DFT results

At the r²SCAN level, CCdZnZr$_4$ in P$\bar{1}$, #2 shows a density of 6.887 g cm⁻³, an average nearest-neighbor distance of 2.380 Å, a unit cell dimension a of 6.095 Å, a b-axis length of 6.789 Å, a cell length c of 7.047 Å and an average distance from the C site to its 6 nearest neighbors of 2.288 Å.
At the HSE12 level, Cd$_5$FeY in P4/mmm, #123 (+1.6% biaxial strain in the (110) plane) (remark: not the ground state) shows a DOS within ~0.4 eV of E$_F$ of 0.433 states/eV per atom and a maximum local spin moment of 3.181 μB.
According to HSE12, In$_4$Mn$_3$PdY$_2$ in P$\bar{4}$m2, #115 has a calculated bandgap energy of 0.00 eV.
When CaO (phase not stated) at ambient pressure is measured, the electron mass is 0.5 m_e (700 K, Hall mobility). At the r²SCAN level, CaO in Pm$\bar{3}$m, #221 (at 2 GPa) shows a m$_e$* of 0.61 m_e.
According to GGA-PBEsol, AuPdV in Pmmm, #47 (-2% uniaxial strain along [001]) has a DOS within ~0.2 eV of E$_F$ of 0.752 states/eV per atom, a strain energy of 4.578 meV/atom and a σ (uniaxial, tension positive) of -5.106 GPa.
At the GGA-PBEsol level, Fe$_4$HfZr in F$\bar{4}$3m, #216 shows a unit cell dimension a of 6.893 Å, a density of 9.999 g cm⁻³, an average nearest-neighbor distance of 2.574 Å, a min. Hf–1NN distance of 2.857 Å and a first-shell Hf bond distance (max.) of 2.985 Å.
At the GGA-PBEsol level, HfMnRhIr in P-42m shows an atomic volume of 15.3 Å³/atom.
According to GGA-PBEsol, InLiS in R$\bar{3}$m, #166 has an atomic volume of 23.2 Å³/atom.
At the HSE level, CdMg$_5$S$_6$ in P3m1, #156 shows a calculated minimum direct band gap of 3.412 eV, a shear modulus (VRH average) of 20.67 GPa, a modulus of elasticity (Hill average) of 55.61 GPa, an elastic stiffness constant C$_{11}$ of 94.08 GPa, an elastic stiffness constant C$_{12}$ of 45.69 GPa and an elastic stiffness constant C$_{13}$ of 39.40 GPa.
According to PET-OMat-S (machine-learned potential), CuFeGa$_2$Ir$_2$Ti$_2$ in I222, #23 has a bulk modulus B of 184 GPa.
According to rVV10, C14H30Cl2N4O8 in P1 (at 4 GPa) has a first-shell Cl bond distance (max.) of 1.495 Å and a volume change of -12.62 %.
In the lab, BaO3Ti (Pm-3m) at ambient pressure shows a band gap of 3.41 eV (thermal gap from high-temperature equilibrium conductivity (above 600 C), conductivity minimum vs PO2). At the GGA-PBEsol level, cubic perovskite BaO$_3$Ti (at 16 GPa) shows a calculated bandgap energy of 1.91 eV.
At the PET-OMAD-S+D3(BJ) (machine-learned potential) level, C$_7$H$_5$N in Pc, #7 shows a formation energy per atom of 0.20 eV atom⁻¹.
According to SevenNet-l3i5 (machine-learned potential), CoPd$_2$Pt$_2$ in I4/mmm, #139 (remark: without LO-TO splitting) has a top zone-centre optical mode of 245 cm-1.
At the LDA level, NbMo2S3Se3 in P3m1 (-1% uniaxial strain along [1-100]) shows a DOS within ~0.2 eV of E$_F$ of 0.308 states/eV per atom.
At the MVS level, CGeSi$_6$ in Amm2, #38 (+0.75% uniaxial strain along [001]) shows a DOS within ~0.2 eV of E$_F$ of 0.047 states/eV per atom.
According to r²SCAN, AlKSe$_2$ in I4/mcm, #140 (-1.2% biaxial strain in the (001) plane) has an atomic volume of 25.6 Å³/atom.
At the HSE level, FeSi$_2$Ti in Fm$\bar{3}$m, #225 (on the lattice of MnFeSi2) shows a calculated bandgap energy of 0.00 eV.
According to PET-OMAD-S (machine-learned potential), Ag$_5$Al$_2$Ca$_2$ in P4/mmm, #123 has an elastic stiffness constant C$_{44}$ of 22.10 GPa, a ν$_{VRH}$ of 0.406, a longitudinal acoustic velocity (polycrystalline average) of 3.662 km s⁻¹, a transverse acoustic velocity v$_T$ in polycrystalline form of 1.456 km s⁻¹ and a Θ$_D$ (elastic) of 180.3 K.
At the MACE-MPA-0 (machine-learned potential) level, NbRh$_5$ in Cmmm, #65 (-0.8% biaxial strain in the (010) plane) shows a strain energy of 2.289 meV/atom and a direction-averaged in-plane stress σ$_{ip}$ (positive for tension) of -3.157 GPa.
According to SevenNet-0 (machine-learned potential), Na$_4$NbO$_{12}$Ta$_3$ in Im$\bar{3}$m, #229 has a formation energy per atom of -2.61 eV atom⁻¹.
At the SevenNet-l3i5 (machine-learned potential) level, CuAuSn6 in R-3 shows a shear modulus (VRH average) of 5.10 GPa, a modulus of elasticity (Hill average) of 14.79 GPa, an elastic stiffness constant C$_{11}$ of 65.11 GPa, an elastic stiffness constant C$_{12}$ of 54.81 GPa, an elastic stiffness constant C$_{13}$ of 43.81 GPa and an elastic stiffness constant C$_{33}$ of 47.96 GPa.
According to r²SCAN, InSeTl in C2/m, #12 (+0.5% biaxial strain in the (001) plane) has a unit cell dimension a of 13.24 Å, a b-axis length of 4.261 Å, a cell length c of 7.781 Å, a density of 7.213 g cm⁻³, an average nearest-neighbor distance of 2.891 Å and a min. Tl–1NN distance of 3.045 Å.
According to WC, Br$_3$ClGeRb$_2$ in Immm, #71 has an atomic volume of 34.9 Å³/atom.
According to r²SCAN, AgZn$_5$ in F$\bar{4}$3m, #216 has a density of 8.151 g cm⁻³, an average nearest-neighbor distance of 2.646 Å, a unit cell dimension a of 7.076 Å and a minimum distance from Ag to any other atom of 2.934 Å.
According to GFN1-xTB (tight binding), ZrMo2Se8 in P-3m1 has a calculated minimum direct band gap of 0.748 eV.
According to GW (G₀W₀@LDA), rorisite (CaFCl) in P4/nmm has a calculated minimum direct band gap of 8.951 eV.
At the r²SCAN level, Si$_2$TiZr$_2$ in P4/mbm, #127 shows a formation energy per atom of -0.90 eV atom⁻¹.
According to vdW-DF3-opt1, Cu$_5$Ni$_2$Pd in I4/mmm, #139 has an atomic volume of 11.5 Å³/atom.
According to GGA-PBEsol, AlInO$_8$W$_2$ in P$\bar{3}$m1, #164 has an elastic stiffness constant C$_{33}$ of 37.81 GPa, an elastic stiffness constant C$_{44}$ of 19.63 GPa, a median photon energy of the optical transitions of 7.030 eV, a ν$_{VRH}$ of 0.255, a longitudinal acoustic velocity (polycrystalline average) of 3.821 km s⁻¹ and a transverse acoustic velocity v$_T$ in polycrystalline form of 2.192 km s⁻¹.
According to GGA-PBEsol, MoTeSe in Pmn21 has a minimum optical phonon frequency ω$_{min}$ at the Γ point (imaginary modes negative) of 103.6 cm-1.
At the r²SCAN level, L12 Pd$_3$Ti (-1.2% biaxial strain in the (111) plane) (remark: without LO-TO splitting) shows a top zone-centre optical mode of 232 cm-1.